Relaxed structures from a DFT study of SiMe3(NHSiMe3) adsorbed on GaN(0001), with NH2 on three in four of the top Ga atoms and NH3 on the rest

They can include metastable forms and reference structures, such as a clean host or a free molecule. Learned potentials proposed many of the starting structures, and made any amorphous part.

A slab (C6Ga48H55N61Si2), relaxed in r2SCAN+rVV10 with the first 57 atoms held:
172
Lattice="11.0056 0 0 -5.5028 9.5311 0 0 0 36" pbc="T T F"
H 1.828 0.011 5
H -0.904 1.588 5
H 1.828 3.165 5
H 7.331 3.188 5
H 4.598 4.766 5
H 7.33 6.342 5
H 1.827 6.365 5
H -0.904 7.942 5
H 1.828 9.52 5
N 7.339 0.003 6.02
N 4.586 1.588 5.954
N 10.085 1.588 6.02
N 1.836 3.18 6.02
N 7.339 3.174 6.02
N -0.917 4.766 5.954
N 4.582 4.766 6.02
N -3.667 6.357 6.02
N 1.836 6.351 6.02
N -0.921 7.942 6.02
N 4.586 7.943 5.954
N -3.667 9.528 6.02
Ga 3.708 0.068 6.603
Ga 0.917 1.588 6.64
Ga 6.341 1.589 6.604
Ga 3.708 3.109 6.603
Ga -1.795 3.245 6.604
Ga 0.839 4.766 6.603
Ga 6.42 4.766 6.64
Ga -1.795 6.286 6.603
Ga 3.708 6.422 6.603
Ga 0.917 7.943 6.64
Ga 6.342 7.943 6.603
Ga 3.708 9.463 6.604
N 3.668 0 8.56
N 9.171 0 8.56
N 0.917 1.589 8.56
N 6.42 1.589 8.56
N -1.834 3.177 8.56
N 3.668 3.177 8.56
N 0.917 4.766 8.56
N 6.42 4.766 8.56
N -1.834 6.354 8.56
N 3.668 6.354 8.56
N -4.586 7.943 8.56
N 0.917 7.943 8.56
Ga 1.834 0 9.198
Ga 7.337 0 9.198
Ga -0.917 1.589 9.198
Ga 4.586 1.589 9.198
Ga 1.834 3.177 9.198
Ga 7.337 3.177 9.198
Ga -0.917 4.766 9.198
Ga 4.586 4.766 9.198
Ga -3.668 6.354 9.198
Ga 1.834 6.354 9.198
Ga -0.917 7.943 9.198
Ga 4.586 7.943 9.198
N 1.835 0.004 11.144
N -0.912 1.586 11.137
N 4.587 1.586 11.145
N 1.83 3.172 11.136
N 7.337 3.183 11.137
N -0.919 4.766 11.147
N 4.593 4.766 11.136
N 1.832 6.36 11.136
N 7.334 6.354 11.144
N -0.914 7.94 11.144
N 4.588 7.945 11.146
N 1.829 9.528 11.137
Ga 9.164 0.005 11.782
Ga 0.916 1.587 11.804
Ga 6.428 1.592 11.783
Ga 3.665 3.181 11.774
Ga 9.171 3.169 11.782
Ga 0.923 4.767 11.778
Ga 6.422 4.766 11.803
Ga 3.666 6.349 11.775
Ga -1.839 6.356 11.791
Ga -4.581 7.947 11.791
Ga 0.917 7.944 11.804
Ga -1.833 9.526 11.79
N 9.156 0.007 13.722
N 0.917 1.586 13.744
N 6.432 1.599 13.724
N 3.664 3.184 13.71
N 9.174 3.161 13.724
N 0.928 4.768 13.717
N 6.423 4.767 13.742
N 3.664 6.347 13.714
N -1.844 6.351 13.744
N 0.917 7.943 13.744
N -4.583 7.954 13.745
N -1.827 9.525 13.743
Ga 4.592 1.601 14.285
Ga -0.91 4.754 14.284
Ga 4.571 7.943 14.282
Ga 1.844 0.014 14.408
Ga 7.324 0.002 14.401
Ga 10.094 1.577 14.401
Ga 1.835 3.179 14.39
Ga 7.345 3.188 14.402
Ga 4.585 4.762 14.385
Ga 1.84 6.355 14.395
Ga 7.321 6.356 14.406
Ga -0.91 7.928 14.401
N 7.181 0.069 16.314
N 1.988 0.161 16.31
N 10.102 1.411 16.314
N 4.644 1.697 16.274
N 1.74 3.196 16.3
N 7.475 3.275 16.316
N -0.866 4.651 16.274
N 4.617 4.67 16.296
N 1.898 6.405 16.318
N 7.122 6.399 16.307
N -0.845 7.734 16.3
N 4.469 7.95 16.272
H 4.691 2.703 16.528
H -0.02 4.109 16.533
H 3.587 7.481 16.546
H 5.483 1.186 16.593
H 1.84 2.218 16.585
H -1.732 4.176 16.584
H 5.41 5.255 16.572
H 0.997 6.817 16.579
H 5.264 7.425 16.643
H 4.488 8.938 16.581
H 8.042 0.438 16.711
H 3.786 1.29 16.655
H -0.064 1.843 16.69
H 9.354 1.97 16.716
H 7.374 2.342 16.71
H 2.558 3.64 16.71
H 6.668 3.77 16.686
H 3.816 5.155 16.692
H 1.83 5.454 16.674
H -0.798 5.595 16.659
H -3.654 7.295 16.719
H -1.731 7.465 16.71
H 1.637 8.655 16.686
H -2.842 9.047 16.706
H 1.126 0.08 16.838
H 7.607 5.679 16.831
H -0.484 8.523 16.826
H 0.647 3.374 18.592
H 5.421 6.319 18.55
H -0.083 6.603 18.559
H 4.628 3.441 18.721
H 2.54 6.114 18.918
C -0.25 6.417 19.623
C 5.338 6.44 19.633
C 0.493 3.448 19.672
H -1.287 6.09 19.745
C 4.627 3.49 19.813
N 2.541 5.633 19.814
H 5.042 7.471 19.843
H -0.55 3.201 19.89
H 6.339 6.287 20.047
H 1.119 2.681 20.138
H -0.137 7.375 20.137
H 3.931 2.733 20.185
H 5.628 3.223 20.163
Si 0.948 5.152 20.306
Si 4.13 5.211 20.364
C 0.8 5.122 22.169
C 4.233 5.29 22.229
H -0.249 4.982 22.442
H 5.272 5.149 22.539
H 1.36 4.301 22.622
H 1.143 6.054 22.622
H 3.897 6.256 22.611
H 3.643 4.513 22.716

A slab (C6Ga48H55N61Si2), relaxed in r2SCAN+rVV10 with the first 57 atoms held:
172
Lattice="11.0056 0 0 -5.5028 9.5311 0 0 0 36" pbc="T T F"
H 1.828 0.011 5
H -0.904 1.588 5
H 1.828 3.165 5
H 7.331 3.188 5
H 4.598 4.766 5
H 7.33 6.342 5
H 1.827 6.365 5
H -0.904 7.942 5
H 1.828 9.52 5
N 7.339 0.003 6.02
N 4.586 1.588 5.954
N 10.085 1.588 6.02
N 1.836 3.18 6.02
N 7.339 3.174 6.02
N -0.917 4.766 5.954
N 4.582 4.766 6.02
N -3.667 6.357 6.02
N 1.836 6.351 6.02
N -0.921 7.942 6.02
N 4.586 7.943 5.954
N -3.667 9.528 6.02
Ga 3.708 0.068 6.603
Ga 0.917 1.588 6.64
Ga 6.341 1.589 6.604
Ga 3.708 3.109 6.603
Ga -1.795 3.245 6.604
Ga 0.839 4.766 6.603
Ga 6.42 4.766 6.64
Ga -1.795 6.286 6.603
Ga 3.708 6.422 6.603
Ga 0.917 7.943 6.64
Ga 6.342 7.943 6.603
Ga 3.708 9.463 6.604
N 3.668 0 8.56
N 9.171 0 8.56
N 0.917 1.589 8.56
N 6.42 1.589 8.56
N -1.834 3.177 8.56
N 3.668 3.177 8.56
N 0.917 4.766 8.56
N 6.42 4.766 8.56
N -1.834 6.354 8.56
N 3.668 6.354 8.56
N -4.586 7.943 8.56
N 0.917 7.943 8.56
Ga 1.834 0 9.198
Ga 7.337 0 9.198
Ga -0.917 1.589 9.198
Ga 4.586 1.589 9.198
Ga 1.834 3.177 9.198
Ga 7.337 3.177 9.198
Ga -0.917 4.766 9.198
Ga 4.586 4.766 9.198
Ga -3.668 6.354 9.198
Ga 1.834 6.354 9.198
Ga -0.917 7.943 9.198
Ga 4.586 7.943 9.198
N 1.835 0.003 11.144
N -0.912 1.586 11.137
N 4.585 1.587 11.146
N 1.83 3.172 11.136
N 7.337 3.184 11.137
N -0.919 4.766 11.146
N 4.592 4.766 11.136
N 1.832 6.36 11.137
N 7.334 6.354 11.145
N -0.915 7.939 11.143
N 4.587 7.944 11.147
N 1.829 9.527 11.137
Ga 9.165 0.005 11.781
Ga 0.916 1.587 11.805
Ga 6.428 1.592 11.778
Ga 3.664 3.183 11.775
Ga 9.172 3.169 11.782
Ga 0.923 4.767 11.778
Ga 6.42 4.766 11.804
Ga 3.667 6.348 11.78
Ga -1.839 6.356 11.792
Ga -4.582 7.946 11.792
Ga 0.916 7.943 11.804
Ga -1.834 9.524 11.79
N 9.157 0.007 13.721
N 0.917 1.586 13.744
N 6.433 1.599 13.716
N 3.662 3.186 13.713
N 9.174 3.163 13.724
N 0.927 4.768 13.715
N 6.419 4.766 13.744
N 3.666 6.344 13.72
N -1.843 6.35 13.745
N 0.915 7.943 13.743
N -4.585 7.954 13.745
N -1.827 9.522 13.742
Ga 4.592 1.601 14.271
Ga -0.908 4.754 14.288
Ga 4.57 7.943 14.286
Ga 1.844 0.013 14.407
Ga 7.324 0.002 14.394
Ga 10.093 1.577 14.401
Ga 1.831 3.18 14.392
Ga 7.345 3.186 14.397
Ga 4.584 4.76 14.398
Ga 1.836 6.355 14.396
Ga 7.321 6.355 14.401
Ga -0.91 7.927 14.408
N 7.173 0.077 16.304
N 1.99 0.164 16.307
N 10.101 1.421 16.314
N 4.65 1.685 16.258
N 1.733 3.2 16.303
N 7.469 3.281 16.309
N -0.849 4.661 16.279
N 4.612 4.68 16.322
N 1.902 6.431 16.309
N 7.121 6.4 16.301
N -0.854 7.73 16.311
N 4.457 7.962 16.275
H 4.69 2.683 16.531
H -0.002 4.118 16.54
H 3.568 7.497 16.545
H 5.498 1.172 16.558
H 3.796 1.258 16.627
H 1.841 2.222 16.585
H -1.712 4.189 16.593
H 5.413 5.266 16.575
H 1.005 6.831 16.594
H 4.48 8.95 16.581
H 8.024 0.459 16.709
H -0.072 1.87 16.687
H 9.345 1.974 16.709
H 7.369 2.357 16.721
H 2.552 3.651 16.702
H 6.664 3.784 16.674
H 3.821 5.199 16.694
H 1.874 5.496 16.706
H -0.778 5.609 16.657
H -3.675 7.307 16.701
H 5.243 7.436 16.66
H -1.749 7.471 16.709
H 1.639 8.664 16.681
H -2.849 9.049 16.716
H 1.129 0.111 16.84
H 7.634 5.7 16.826
H -0.49 8.514 16.84
H 5.71 6.397 18.519
H 6.018 0.643 18.637
H 2.914 1.75 18.571
H 8.046 4.293 18.683
H 4.83 3.773 18.809
C 5.685 6.431 19.61
C 5.911 0.676 19.724
C 2.994 1.613 19.651
N 5.149 3.576 19.756
C 8.005 4.461 19.763
H 2.706 0.582 19.871
H 4.666 6.673 19.92
H 6.34 7.247 19.928
H -2.33 5.289 20.01
H 6.908 0.863 20.133
H 2.255 2.273 20.112
H 0.101 9.211 20.058
H 8.404 3.56 20.239
Si 4.708 1.992 20.304
Si 6.245 4.794 20.322
C 4.662 1.908 22.17
C 6.241 4.904 22.186
H 4.226 0.95 22.467
H 6.848 5.761 22.491
H 5.655 1.961 22.619
H 4.052 2.7 22.606
H 5.235 5.051 22.584
H 6.666 4.021 22.664

A slab (C6Ga48H55N61Si2), relaxed in r2SCAN+rVV10 with the first 57 atoms held:
172
Lattice="11.0056 0 0 -5.5028 9.5311 0 0 0 36" pbc="T T F"
H 1.828 0.011 5
H -0.904 1.588 5
H 1.828 3.165 5
H 7.331 3.188 5
H 4.598 4.766 5
H 7.33 6.342 5
H 1.827 6.365 5
H -0.904 7.942 5
H 1.828 9.52 5
N 7.339 0.003 6.02
N 4.586 1.588 5.954
N 10.085 1.588 6.02
N 1.836 3.18 6.02
N 7.339 3.174 6.02
N -0.917 4.766 5.954
N 4.582 4.766 6.02
N -3.667 6.357 6.02
N 1.836 6.351 6.02
N -0.921 7.942 6.02
N 4.586 7.943 5.954
N -3.667 9.528 6.02
Ga 3.708 0.068 6.603
Ga 0.917 1.588 6.64
Ga 6.341 1.589 6.604
Ga 3.708 3.109 6.603
Ga -1.795 3.245 6.604
Ga 0.839 4.766 6.603
Ga 6.42 4.766 6.64
Ga -1.795 6.286 6.603
Ga 3.708 6.422 6.603
Ga 0.917 7.943 6.64
Ga 6.342 7.943 6.603
Ga 3.708 9.463 6.604
N 3.668 0 8.56
N 9.171 0 8.56
N 0.917 1.589 8.56
N 6.42 1.589 8.56
N -1.834 3.177 8.56
N 3.668 3.177 8.56
N 0.917 4.766 8.56
N 6.42 4.766 8.56
N -1.834 6.354 8.56
N 3.668 6.354 8.56
N -4.586 7.943 8.56
N 0.917 7.943 8.56
Ga 1.834 0 9.198
Ga 7.337 0 9.198
Ga -0.917 1.589 9.198
Ga 4.586 1.589 9.198
Ga 1.834 3.177 9.198
Ga 7.337 3.177 9.198
Ga -0.917 4.766 9.198
Ga 4.586 4.766 9.198
Ga -3.668 6.354 9.198
Ga 1.834 6.354 9.198
Ga -0.917 7.943 9.198
Ga 4.586 7.943 9.198
N 1.835 0.004 11.144
N -0.913 1.587 11.138
N 4.586 1.587 11.146
N 1.83 3.172 11.136
N 7.336 3.183 11.138
N -0.92 4.766 11.147
N 4.592 4.765 11.136
N 1.832 6.36 11.136
N 7.333 6.354 11.144
N -0.915 7.941 11.144
N 4.587 7.944 11.146
N 1.829 9.529 11.138
Ga 9.165 0.004 11.781
Ga 0.916 1.587 11.804
Ga 6.427 1.593 11.783
Ga 3.664 3.182 11.776
Ga 9.169 3.169 11.782
Ga 0.924 4.767 11.776
Ga 6.421 4.766 11.805
Ga 3.666 6.349 11.778
Ga -1.84 6.357 11.79
Ga -4.582 7.947 11.791
Ga 0.916 7.943 11.803
Ga -1.834 9.526 11.791
N 9.158 0.006 13.722
N 0.916 1.586 13.743
N 6.431 1.601 13.725
N 3.661 3.186 13.713
N 9.171 3.163 13.725
N 0.927 4.768 13.713
N 6.421 4.766 13.745
N 3.664 6.345 13.716
N -1.846 6.353 13.744
N 0.915 7.943 13.741
N -4.585 7.955 13.743
N -1.828 9.524 13.744
Ga 4.589 1.602 14.283
Ga -0.91 4.756 14.277
Ga 4.571 7.941 14.287
Ga 1.842 0.013 14.407
Ga 7.324 0.001 14.393
Ga 10.093 1.577 14.399
Ga 1.831 3.179 14.391
Ga 7.345 3.19 14.404
Ga 4.583 4.762 14.395
Ga 1.837 6.355 14.396
Ga 7.318 6.359 14.404
Ga -0.91 7.93 14.405
N 7.198 0.076 16.305
N 1.981 0.157 16.31
N 10.093 1.422 16.312
N 4.626 1.689 16.273
N 1.723 3.193 16.302
N 7.458 3.258 16.331
N -0.837 4.659 16.264
N 4.62 4.658 16.307
N 1.904 6.434 16.308
N 7.111 6.383 16.302
N -0.843 7.734 16.305
N 4.468 7.934 16.277
H 4.67 2.692 16.542
H 0.012 4.106 16.509
H 3.576 7.471 16.543
H 5.464 1.177 16.589
H 3.768 1.272 16.645
H 1.83 2.216 16.588
H -1.696 4.197 16.595
H 5.404 5.251 16.591
H -0.748 5.606 16.639
H 1.005 6.831 16.593
H 5.258 7.398 16.646
H 4.493 8.916 16.593
H 8.073 0.433 16.683
H -0.073 1.851 16.692
H 9.346 1.988 16.708
H 7.351 2.307 16.678
H 2.534 3.645 16.713
H 6.621 3.723 16.677
H 3.816 5.131 16.709
H 1.884 5.502 16.712
H -3.631 7.253 16.747
H -1.729 7.471 16.718
H 1.65 8.664 16.681
H -2.86 9.032 16.706
H 1.114 0.078 16.831
H 7.565 5.628 16.802
H -0.474 8.518 16.833
H -2.034 5.98 18.429
H 6.461 1.066 18.556
H 9.463 0.397 18.717
H 0.472 3.928 18.746
H 8.163 3.392 18.812
C -1.961 6.075 19.513
C 6.4 1.205 19.639
H -1.252 6.881 19.72
C 9.319 0.363 19.8
H 5.654 1.976 19.85
N 8.49 3.235 19.763
C 0.353 4.094 19.82
H -2.944 6.378 19.883
H 6.042 0.261 20.061
H 1.025 4.908 20.108
H 3.499 8.883 20.07
H 10.294 0.541 20.261
Si 8.072 1.654 20.345
H 0.704 3.187 20.321
Si -1.42 4.463 20.301
C 7.987 1.631 22.211
C -1.477 4.668 22.157
H -0.9 5.555 22.434
H 7.601 0.662 22.537
H -2.497 4.807 22.519
H 7.321 2.404 22.6
H 8.964 1.762 22.678
H -1.042 3.822 22.691

A slab (C6Ga48H55N61Si2), relaxed in r2SCAN+rVV10 with the first 57 atoms held:
172
Lattice="11.0056 0 0 -5.5028 9.5311 0 0 0 36" pbc="T T F"
H 1.828 0.011 5
H -0.904 1.588 5
H 1.828 3.165 5
H 7.331 3.188 5
H 4.598 4.766 5
H 7.33 6.342 5
H 1.827 6.365 5
H -0.904 7.942 5
H 1.828 9.52 5
N 7.339 0.003 6.02
N 4.586 1.588 5.954
N 10.085 1.588 6.02
N 1.836 3.18 6.02
N 7.339 3.174 6.02
N -0.917 4.766 5.954
N 4.582 4.766 6.02
N -3.667 6.357 6.02
N 1.836 6.351 6.02
N -0.921 7.942 6.02
N 4.586 7.943 5.954
N -3.667 9.528 6.02
Ga 3.708 0.068 6.603
Ga 0.917 1.588 6.64
Ga 6.341 1.589 6.604
Ga 3.708 3.109 6.603
Ga -1.795 3.245 6.604
Ga 0.839 4.766 6.603
Ga 6.42 4.766 6.64
Ga -1.795 6.286 6.603
Ga 3.708 6.422 6.603
Ga 0.917 7.943 6.64
Ga 6.342 7.943 6.603
Ga 3.708 9.463 6.604
N 3.668 0 8.56
N 9.171 0 8.56
N 0.917 1.589 8.56
N 6.42 1.589 8.56
N -1.834 3.177 8.56
N 3.668 3.177 8.56
N 0.917 4.766 8.56
N 6.42 4.766 8.56
N -1.834 6.354 8.56
N 3.668 6.354 8.56
N -4.586 7.943 8.56
N 0.917 7.943 8.56
Ga 1.834 0 9.198
Ga 7.337 0 9.198
Ga -0.917 1.589 9.198
Ga 4.586 1.589 9.198
Ga 1.834 3.177 9.198
Ga 7.337 3.177 9.198
Ga -0.917 4.766 9.198
Ga 4.586 4.766 9.198
Ga -3.668 6.354 9.198
Ga 1.834 6.354 9.198
Ga -0.917 7.943 9.198
Ga 4.586 7.943 9.198
N 1.835 0.003 11.144
N -0.912 1.586 11.137
N 4.587 1.586 11.145
N 1.83 3.172 11.136
N 7.337 3.183 11.137
N -0.919 4.766 11.147
N 4.592 4.766 11.136
N 1.831 6.36 11.136
N 7.334 6.354 11.144
N -0.915 7.94 11.145
N 4.587 7.945 11.146
N 1.829 9.528 11.137
Ga 9.164 0.005 11.782
Ga 0.916 1.587 11.804
Ga 6.427 1.592 11.783
Ga 3.665 3.181 11.774
Ga 9.171 3.168 11.782
Ga 0.923 4.767 11.778
Ga 6.422 4.766 11.803
Ga 3.666 6.349 11.776
Ga -1.84 6.356 11.79
Ga -4.581 7.947 11.792
Ga 0.917 7.944 11.804
Ga -1.834 9.526 11.79
N 9.156 0.007 13.722
N 0.917 1.587 13.744
N 6.432 1.599 13.724
N 3.664 3.184 13.711
N 9.173 3.161 13.723
N 0.927 4.768 13.716
N 6.423 4.767 13.743
N 3.664 6.347 13.714
N -1.845 6.351 13.744
N 0.917 7.943 13.744
N -4.584 7.954 13.745
N -1.827 9.525 13.743
Ga 4.591 1.601 14.285
Ga -0.911 4.754 14.283
Ga 4.571 7.943 14.282
Ga 1.843 0.014 14.408
Ga 7.324 0.002 14.401
Ga 10.093 1.577 14.401
Ga 1.835 3.179 14.389
Ga 7.344 3.188 14.401
Ga 4.585 4.762 14.386
Ga 1.839 6.356 14.396
Ga 7.321 6.356 14.406
Ga -0.911 7.929 14.401
N 7.181 0.069 16.314
N 1.987 0.161 16.31
N 10.101 1.41 16.314
N 4.643 1.697 16.274
N 1.738 3.196 16.299
N 7.475 3.274 16.316
N -0.868 4.651 16.272
N 4.617 4.67 16.297
N 1.895 6.406 16.319
N 7.121 6.399 16.308
N -0.846 7.735 16.3
N 4.468 7.95 16.272
H 4.691 2.703 16.528
H -0.021 4.109 16.532
H 3.586 7.482 16.547
H 5.483 1.186 16.593
H 1.839 2.218 16.585
H -1.733 4.176 16.583
H 5.41 5.255 16.573
H 0.994 6.816 16.58
H 5.263 7.424 16.643
H 4.488 8.938 16.581
H 8.041 0.438 16.711
H 3.785 1.29 16.655
H -0.065 1.843 16.689
H 9.353 1.969 16.716
H 7.374 2.341 16.709
H 2.555 3.64 16.71
H 6.668 3.77 16.686
H 3.816 5.155 16.692
H 1.829 5.455 16.675
H -0.8 5.595 16.657
H -3.655 7.295 16.721
H -1.732 7.466 16.709
H 1.636 8.655 16.685
H -2.844 9.047 16.706
H 1.125 0.08 16.838
H 7.606 5.678 16.831
H -0.485 8.524 16.825
H 0.607 3.363 18.579
H 5.341 6.299 18.563
H -0.143 6.601 18.564
H 4.547 3.423 18.733
H 2.473 6.114 18.938
C -0.323 6.4 19.623
C 5.268 6.416 19.646
C 0.431 3.432 19.656
H -1.359 6.066 19.728
C 4.541 3.47 19.826
N 2.469 5.624 19.828
H -0.616 3.184 19.853
H 4.981 7.448 19.864
H 1.048 2.663 20.131
H 6.271 6.253 20.051
H 3.838 2.717 20.193
H 5.539 3.194 20.18
H -0.221 7.351 20.152
Si 0.875 5.133 20.305
Si 4.055 5.193 20.379
C 0.716 5.088 22.168
C 4.158 5.271 22.243
H -0.334 4.94 22.434
H 1.279 4.267 22.616
H 5.197 5.127 22.555
H 1.051 6.019 22.63
H 3.825 6.238 22.625
H 3.565 4.496 22.731
